DFT results

formula & space group & case & functional & HSE06+G0W0 band gap [eV] & smallest same-spin direct gap from G0W0 on top of HSE06 [eV] & splitting between majority- and minority-spin conduction band edges in HSE06-based G0W0 [eV] & VBM exchange splitting ΔE$_{ex}$ (G₀W₀/HSE06) [eV] \\
\hline
In$_2$V$_2$O$_7$ & Fd-3m, No. 227 & start: HSE06 & G0W0@HSE06 & 1.87 & 2.47 & 0.26 & 1.05 \\